Within rev-vdW-DF2, manganese ditelluride (MnTe2) (C2/m, #12) is found to have a mean bond length between the Mn site and its 6 nearest neighbours of 2.672 Å. Within r²SCAN, Mg2ZrMnN4 (P2/m) is found to have a mean bond length between the Mn site and its 6 nearest neighbours of 2.094 Å. AuMnS2 (C2/c, #15) was studied in GGA-PBEsol, where its mean bond length between the Mn site and its 6 nearest neighbours equals 2.290 Å. Within r2SCAN+rVV10, Mn2CrTe6 (C2/m) is found to have a mean bond length between the Mn site and its 6 nearest neighbours of 2.711 Å. Within GGA-PBEsol, MnTa2Se4 (C2/m) is found to have a mean bond length between the Mn site and its 6 nearest neighbours of 2.616 Å.